Computed values

| Formula | Symmetry | System | Theory | Remark | Result |
|---|---|---|---|---|---|
| trigonal ZnSb2 | P-3m1, no. 164 | in the unit cell of CdSb2 | HSEsol | - | DOS within ~0.2 eV of E_F 0.350 states/eV per atom; ⟨v_F⟩ 9.346 10⁵ m/s |
| Ag4Au5Cu | P2/m | - | HSEsol | - | DOS within ~0.2 eV of E_F 0.201 states/eV per atom |
| C40 titanium disilicide | - | at p = 4.5 GPa | HSE06 | - | DOS within ~0.2 eV of E_F 0.300 states/eV per atom |
| hexagonal Hf6VSb2 | P-62m, no. 189 | +5.4% [1-100]/[0001] shear strain | r²SCAN | - | DOS within ~0.2 eV of E_F 0.744 states/eV per atom; strain energy E_s 16.09 meV per atom; shear stress τ 4.514 GPa |
| Ca2Pd4AgSb3 | P-4m2 | - | HISS+SOC | doubtful | DOS within ~0.2 eV of E_F 0.318 states/eV per atom |
| Heusler MnFe2Si | - | - | HSE06 | doubtful: the run may have ended in a false, metastable or unconverged electronic or spin state | DOS within ~0.2 eV of E_F 0.675 states/eV per atom; degree of spin polarisation around E_F -54.93 %; largest atomic spin magnetic moment 2.938 μ_B |
| monoclinic Nb3MoAs6 | Cm, no. 8 | at p = 12 GPa | HSE06 | - | DOS within ~0.2 eV of E_F 0.238 states/eV per atom |
| tetragonal AuZn2Ga | P4/mmm, no. 123 | - | PBEsol+D3(BJ) | - | DOS within ~0.2 eV of E_F 0.250 states/eV per atom; ⟨v_F⟩ 10.52 10⁵ m/s |